DFT results

| compound | system | functional | q_Hirshfeld(reacting Ti) at the TS [e] | highest occupied orbital energy E_HOMO of the reacted slab (vacuum level at zero, any gaseous product desorbed) [eV] | E_LUMO of the reacted slab vs. vacuum (any gas-phase product removed) [eV] | outward dipole of the supercell after the reaction and removal of any gaseous by-product, minus that of the pre-reaction surface [e Å] |
|---|---|---|---|---|---|---|
| SiO2(101) (α-cristobalite, 4.9 single silanols/nm²) | reaction O-H* + Ti(C5Me5)(OMe)3 → O-Ti(C5Me5)(OMe)2* + MeOH (first ligand exchange), simulation cell of area 1.63 nm² | r2SCAN+rVV10 | 0.89 | -5.42 | -1.79 | 0.87 |